formula; case; method; length of the chlorine–chlorine bond that breaks during the reaction [angstrom]; Mayer bond order of the Cl-Cl bond cleaved in the reaction; iridium–chlorine distance of the shorter bond formed during the reaction [angstrom]; iridium–chlorine Mayer bond order for the shorter bond formed during the reaction; internuclear distance R(Ir–Cl) for the longer bond formed on going from reactants to products [angstrom]; iridium–chlorine Mayer bond order for the longer bond formed during the reaction
the reactant complex of the gas-phase oxidative addition IrCp(CO) + Cl2 → IrCpCl2(CO); triplet; ωB97X-D3(BJ); 1.98; 1.10; 3.60; 0.03; 3.75; 0.00